Computed values

crystal & space group & case & method & remark & result \\
\hline
polar o-HfO$_{2}$ co-doped on the cation sublattice with Al (6.25%) and Nb (6.25%) & - & Hf$_{28}$Al$_{2}$Nb$_{2}$O$_{64}$ SQS supercell, one configuration, matched to the polar phase's (001) plane at -2% biaxial strain, own lowest-energy orientation & r²SCAN+rVV10 & - & effective coordination number of aluminum 5.7; average bond distance of Al to its bonded neighbors 1.961 Å; effective coordination number of hafnium 6.6; average bond distance of Hf to its bonded neighbors 2.125 Å; effective coordination number of niobium 6.4; average bond distance of Nb to its bonded neighbors 2.033 Å \\
diamond cubic Si & Fd-3m & Se on Si's site next to Se on Si's site, charge +1, spin 1/2, about D3d symmetry, nucleus: Si with 4 Si at 2.35 to 2.37 Å, 2.35 Å from the atom with the most spin, mean of 12 alike & DD-PBE0 on HSE06 geometries & probably depends on the cell's size; sensitive to the k-mesh & net unpaired spin inside the atomic Voronoi polyhedron 0.009 electrons \\